DFT results

GeTiO4 [P-421m, No. 113], keeping the GeSiO4 lattice
functional: RPBE
calculated smallest direct gap: 1.903 eV

HfSn3O8 [P2, No. 3]
functional: PBE
calculated band gap: 2.0 eV

SiO2 [P6422], +3% uniaxial strain along [1-100]
functional: PBE
remark: doubtful
hole mass (harmonic mean over directions): 2.606 m_e

WMoIrAg [Pmm2, No. 25], -0.8% axial strain in the [100] direction
functional: LDA
density of states within about 0.2 eV of the Fermi level: 0.666 states/eV per atom
mean Fermi velocity: 4.074 10⁵ m/s
energy relative to the unstrained cell: 1.407 meV/atom
uniaxial stress, positive in tension: -3.584 GPa

19H-SiC, -0.5% (10-10) biaxial strain
functional: GFN1-xTB (tight binding)
calculated band gap: 2.3 eV
experiment: unstrained SiC (phase not stated): band gap 3.2 eV

Ga4PAsSb2 [Ama2]
functional: MACE-MPA-0 (machine-learned potential)
shear modulus (Hill average): 30.68 GPa
Young's modulus (Hill average): 77.90 GPa

NaBaZrBiO6 [F-43m]
functional: r2SCAN
remark: doubtful: it includes the strain energy of another functional's geometry
formation energy: -2.4 eV per atom

HfZrTi2Si4 [Pm, No. 6]
functional: PET-OMAD-S (machine-learned potential)
formation energy: -0.9 eV per atom

GeSi3 [P3m1]
functional: GFN1-xTB (tight binding)
volume: 23 Å³ per atom

In4P3As [Cm, No. 8]
functional: SevenNet-0 (machine-learned potential)
remark: without LO-TO splitting
highest zone-center phonon frequency: 319 cm⁻¹

ferroelectric LiNbO3 [R3c, No. 161], input structure in space group R3c
functional: PBE
calculated band gap: 3.5 eV
experiment: band gap 4.0 eV (approximate value)

CuPt-ordered In2PAs [R3m], +1% uniaxial strain along [0001]
functional: PBE+D3(BJ)
energy relative to the unstrained cell: 0.795 meV/atom
uniaxial stress, positive in tension: 0.936 GPa